InGaZnO$_{4}$ (amorphous, low density, 5.53 g/cm³), Zn atom (bonded to 4 O at 1.85 to 2.12 Å), quenched sample no. 4, free of defects by r2SCAN with semicore states (remark: such values missed their lab check; a learned potential made the glass) => ⁶⁷Zn quadrupole coupling C_Q (eQV_zz/h) 30.3 MHz
a-InZnO (In:Zn = 1:1), Zn atom (bonded to 4 O at 1.91 to 2.03 Å) (the highest in coupling of 3 such), quenched sample no. 1, free of defects by HSE06 on r2SCAN geometries (remark: such values missed their lab check; a learned potential made the glass; the sign means little, as η is near 1) => ⁶⁷Zn quadrupole coupling C_Q (eQV_zz/h) 15.9 MHz